Computed values

SCAN gives a nanosheet of PdPtAsI a N(E) within ~0.2 eV of EF of 0.352 states/eV per atom.
DFT-LDA gives SbTaAs2Cl2 (space group P3m1) a N(E) within ~0.2 eV of EF of 0.778 states/eV per atom.
PBE+D3(BJ) gives CuMg4As3 (space group P-6m2, hexagonal) a N(E) within ~0.2 eV of EF of 0.159 states/eV per atom.
DFT (PBEsol) predicts that Ti3Hf2C2N3 (space group Imm2, orthorhombic) (+2% equibiaxial strain in (001)) has a N(E) within ~0.2 eV of EF of 0.344 states/eV per atom.
PBEsol+D3(BJ) predicts that AuAg2Sb (space group P-6m2, hexagonal) has a N(E) within ~0.2 eV of EF of 0.330 states/eV per atom.
DFT (PBE) predicts that AgAl3 (space group P4/mmm, tetragonal) has a N(E) within ~0.2 eV of EF of 0.365 states/eV per atom.
DFT (PBEsol) predicts that TaWCo6 (space group P4/mmm, tetragonal) (+1.6% equibiaxial strain in (001)) has a N(E) within ~0.2 eV of EF of 0.990 states/eV per atom, an E_strained − E_unstrained of 7.904 meV per atom and a ⟨σ∥⟩ (tension positive) of 6.818 GPa.
DFT (PBEsol) predicts that Sn3Sb2 (space group Pn-3m, cubic) (remark: doubtful: the k-mesh, or the interpolation on it, may be too coarse) has a N(E) within ~0.2 eV of EF of 0.308 states/eV per atom.
DFT (PBEsol) gives HfZrTiN3 (space group P3m1, trigonal) (-1% axial strain in the [0001] direction) a N(E) within ~0.2 eV of EF of 0.338 states/eV per atom, an E_strained − E_unstrained of 1.150 meV per atom and a σ (uniaxial, tension positive) of -3.390 GPa.
DFT (PBE) gives Nb2Se3Te (space group P3m1) a N(E) within ~0.2 eV of EF of 0.873 states/eV per atom.
DFT (PBEsol) predicts that Nb2Zr2CN (space group P4mm, tetragonal) has a N(E) within ~0.2 eV of EF of 0.687 states/eV per atom, a Drude plasma energy ħω_p averaged over directions of 4.297 eV, an intraband plasma energy for polarisation parallel to the basal plane of 4.978 eV, a free-carrier plasma energy in the c direction of 2.411 eV, a ρ × λ (directional average) of 11.65 10⁻¹⁶ Ω m² and a basal-plane ρλ of 9.145 10⁻¹⁶ Ω m².
DFT (PBE) gives BiRuO3 (space group R3c, rhombohedral) (+1% equibiaxial strain in (11-20)) a N(E) within ~0.2 eV of EF of 0.644 states/eV per atom.
revPBE predicts that RhCuAl4 (space group I422) (+3.6% uniaxial strain along [001], other dimensions held) (remark: doubtful) has a N(E) within ~0.2 eV of EF of 0.386 states/eV per atom.
DFT (PBEsol) predicts that Sc3RuIr2P3 (space group Amm2) (+2% biaxial strain in the (010) plane, other dimensions held) has a N(E) within ~0.2 eV of EF of 0.523 states/eV per atom, an E_strained − E_unstrained of 15.80 meV per atom and a ⟨σ∥⟩ (tension positive) of 8.426 GPa.
revTPSS gives MgAl3 (space group Cmmm, orthorhombic) (remark: doubtful: the k-mesh, or the interpolation on it, may be too coarse) a N(E) within ~0.2 eV of EF of 0.345 states/eV per atom and a mean magnitude of the group velocity on the Fermi surface of 10.22 10⁵ m/s.
r2SCAN meta-GGA gives Ge2SiC (space group P-4m2) (+2% biaxial strain in the (001) plane) a N(E) within ~0.2 eV of EF of 0.045 states/eV per atom.